Computed values

bare W(110), Nb atom (in Cl2Nb; bonded to 2 Cl, and to 4 W of the surface) of reacted NbCl5 (split into Cl2Nb (on W) and 3 × Cl (on W)), coverage 0.88 per nm²
functional: PBEsol ΔSCF on r2SCAN+rVV10 geometries
remark: not checked against measurements; other products may be lower; less sure for a transition metal in a compound
XPS chemical shift of Nb 3d5/2 vs. Nb bonded to 5 Cl in NbCl₅(g) (adsorbate-free surface work function added): -5.97 eV